CsTbCdSe₃ in Cmcm (structure relaxed with r2SCAN+rVV10) was studied in HLE17 (remark: 4f levels left out), where its calculated min. direct gap equals 2.87 eV. Experimentally, it has a band gap of 2.67 eV (single crystal, (010) face).